[DFT-PBEsol] Sn3Ge2C [I-4m2], +1% uniaxial strain along [001]: near-Fermi-level density of states (DOS, window half-width ≈ 0.2 eV) = 0.174 states/eV per atom, strain energy Es = 0.516 meV atom⁻¹, axial stress under uniaxial loading (tensile positive) = 0.698 GPa
[optB88-vdW] ZrV4W [F-43m]: near-Fermi-level density of states (DOS, window half-width ≈ 0.2 eV) = 1.463 states/eV per atom
[optB88-vdW] CoGe2 [Fm-3m], cell parameters taken from CoSi2: near-Fermi-level density of states (DOS, window half-width ≈ 0.2 eV) = 0.393 states/eV per atom, average Fermi velocity = 6.820 10⁵ m/s, maximum atom-resolved spin moment = 0.000 μB
[LAK] TiPtNiZn [I-4m2], -2.25% strain along [100], no Poisson relaxation (remark: doubtful: the average over energy may be far from the value at the Fermi level itself, and can even change the other way): near-Fermi-level density of states (DOS, window half-width ≈ 0.2 eV) = 0.348 states/eV per atom
[DFT-PBEsol] HgGa4P4Te [R3m], (0001)-plane biaxial strain: -1.2%: near-Fermi-level density of states (DOS, window half-width ≈ 0.2 eV) = 0.115 states/eV per atom, strain energy Es = 2.749 meV atom⁻¹, average in-plane normal stress (+ tensile, − compressive) = -1.602 GPa
[WC] HfW2SiC4 [P3m1]: near-Fermi-level density of states (DOS, window half-width ≈ 0.2 eV) = 0.233 states/eV per atom
[optB88-vdW] Au2Cd [Immm]: near-Fermi-level density of states (DOS, window half-width ≈ 0.2 eV) = 0.289 states/eV per atom, average Fermi velocity = 13.58 10⁵ m/s
[HISS] ZrTiSi2 [P21/m]: near-Fermi-level density of states (DOS, window half-width ≈ 0.2 eV) = 0.170 states/eV per atom
[DFT (LDA)] Sc4Pt3 [R-3m]: near-Fermi-level density of states (DOS, window half-width ≈ 0.2 eV) = 0.662 states/eV per atom
[DFT-PBEsol] NbSi [Cmcm]: near-Fermi-level density of states (DOS, window half-width ≈ 0.2 eV) = 0.555 states/eV per atom, average Fermi velocity = 5.064 10⁵ m/s, Hill shear modulus = 103.2 GPa, Hill Young's modulus EH = 263.9 GPa, ν_VRH = 0.278, longitudinal sound velocity vl (polycrystalline) = 7.105 km/s
[hybrid DFT (HSE06)] SnSiGe2 [P3m1], (0001)-plane biaxial strain: +3%: near-Fermi-level density of states (DOS, window half-width ≈ 0.2 eV) = 0.026 states/eV per atom
[hybrid DFT (HSE06)] CdZn2As2 [R-3m]: near-Fermi-level density of states (DOS, window half-width ≈ 0.2 eV) = 0.147 states/eV per atom
[DFT (r2SCAN)] VO [P4/nmm]: near-Fermi-level density of states (DOS, window half-width ≈ 0.2 eV) = 0.628 states/eV per atom, average Fermi velocity = 4.088 10⁵ m/s
[hybrid DFT (HSE06)] Zr2CuZn6 [P6/mmm]: near-Fermi-level density of states (DOS, window half-width ≈ 0.2 eV) = 0.384 states/eV per atom
[DFT (r2SCAN)] CaAg2Ge2 [I4/mmm], +2% uniaxial strain along [110]: near-Fermi-level density of states (DOS, window half-width ≈ 0.2 eV) = 0.282 states/eV per atom, strain energy Es = 1.541 meV atom⁻¹, axial stress under uniaxial loading (tensile positive) = 1.142 GPa
[hybrid DFT (HSE06)] HfTiAl6 [P4/mmm]: near-Fermi-level density of states (DOS, window half-width ≈ 0.2 eV) = 0.504 states/eV per atom
[DFT (LDA)] V2B3 [Cmcm], uniaxial strain ε = +2% along [100]: near-Fermi-level density of states (DOS, window half-width ≈ 0.2 eV) = 0.410 states/eV per atom
[r2SCAN+SOC] La4Pd2Zn2BC [I4/mmm], +2.4% strain along [100], no Poisson relaxation: near-Fermi-level density of states (DOS, window half-width ≈ 0.2 eV) = 0.591 states/eV per atom, strain energy Es = 4.044 meV atom⁻¹, axial stress under uniaxial loading (tensile positive) = 2.267 GPa
[DFT (r2SCAN)] Sr2Al3Ge [R-3m], cell parameters taken from Sr2Al3Sn: near-Fermi-level density of states (DOS, window half-width ≈ 0.2 eV) = 0.420 states/eV per atom, direction-averaged ωp = 4.620 eV, ħω_p,ab = 4.740 eV, ωp ∥ c = 4.368 eV, product of resistivity and electron mean free path, averaged over directions = 16.40 10⁻¹⁶ Ω m², (ρλ)_ab = 15.95 10⁻¹⁶ Ω m²
[DFT (LDA)] HfZrCu4 [F-43m]: near-Fermi-level density of states (DOS, window half-width ≈ 0.2 eV) = 1.344 states/eV per atom
[DFT (r2SCAN)] Ta3NbW2C3 [P3m1]: near-Fermi-level density of states (DOS, window half-width ≈ 0.2 eV) = 0.323 states/eV per atom
[rVV10] MoAlB4 [P6/mmm]: near-Fermi-level density of states (DOS, window half-width ≈ 0.2 eV) = 0.384 states/eV per atom
[hybrid DFT (HSE06)] TiZn2Si [P4/mmm], (001)-plane biaxial strain: +1%: near-Fermi-level density of states (DOS, window half-width ≈ 0.2 eV) = 0.207 states/eV per atom, average Fermi velocity = 8.569 10⁵ m/s, strain energy Es = 2.562 meV atom⁻¹, average in-plane normal stress (+ tensile, − compressive) = 2.767 GPa
[r2SCAN+rVV10] Ti3Fe2Zn [P4/mmm], pressure: 5 GPa: near-Fermi-level density of states (DOS, window half-width ≈ 0.2 eV) = 0.328 states/eV per atom